Calculated properties

Task: estimate the r²SCAN with the gap of HSE06, with independent particles result for olivine-type CaGeMgO$_{4}$.
Answer: largest principal refractive index in the long-wavelength limit 1.73 and single-oscillator energy E$_{0}$ 11.3 eV

Task: estimate the r²SCAN with the gap of HSE06, with independent particles result for LaNa$_{3}$O$_{3}$ (P-31m).
Answer: largest principal refractive index in the long-wavelength limit 1.76 and single-oscillator energy E$_{0}$ 8.6 eV

Task: estimate the r²SCAN with the gap of HSE06, with independent particles result for Al$_{2}$Mo$_{3}$O$_{12}$ (R-3c).
Answer: largest principal refractive index in the long-wavelength limit 1.85 and single-oscillator energy E$_{0}$ 8.5 eV

Q: What does r²SCAN with the gap of HSE06, with independent particles give for CaO$_{5}$Ti$_{2}$ (Pmmn)?
A: The largest principal refractive index in the long-wavelength limit is 2.02 and the single-oscillator energy E$_{0}$ is 9.3 eV.

Q: What does r²SCAN with the gap of HSE06, with independent particles give for KScGe2O6 (C2/c)?
A: The largest principal refractive index in the long-wavelength limit is 1.78 and the single-oscillator energy E$_{0}$ is 10.8 eV.

Task: estimate the r²SCAN+rVV10 with the gap of HSE06, with independent particles result for Ba$_{5}$In$_{4}$S$_{7}$Te$_{4}$ (Imm2).
Answer: largest principal refractive index in the long-wavelength limit 2.52 and single-oscillator energy E$_{0}$ 4.9 eV

Q: What does r²SCAN with the gap of HSE06, with independent particles give for ilmenite LiNbO$_{3}$?
A: The largest principal refractive index in the long-wavelength limit is 2.14 and the single-oscillator energy E$_{0}$ is 8.8 eV.

Task: estimate the r²SCAN with the gap of HSE06, with independent particles result for BeTe$_{2}$Zn (I-42d).
Answer: largest principal refractive index in the long-wavelength limit 2.68 and single-oscillator energy E$_{0}$ 5.5 eV

Task: estimate the r²SCAN with the gap of HSE06, with independent particles result for AgGaHg$_{2}$S$_{4}$ (I-42m).
Answer: largest principal refractive index in the long-wavelength limit 2.65 and single-oscillator energy E$_{0}$ 3.9 eV

Task: estimate the r²SCAN with the gap of HSE06, with independent particles result for double perovskite AlCa$_{2}$O$_{6}$Ta.
Answer: largest principal refractive index in the long-wavelength limit 1.97 and single-oscillator energy E$_{0}$ 9.9 eV

Task: estimate the r²SCAN with the gap of HSE06, with independent particles result for tetragonal Ge$_{2}$O$_{7}$Y$_{2}$.
Answer: largest principal refractive index in the long-wavelength limit 1.82 and single-oscillator energy E$_{0}$ 11.3 eV

Q: What does r²SCAN+rVV10 with the gap of HSE06, with independent particles give for monoclinic O$_{4}$WZn?
A: The largest principal refractive index in the long-wavelength limit is 2.29 and the single-oscillator energy E$_{0}$ is 7.9 eV.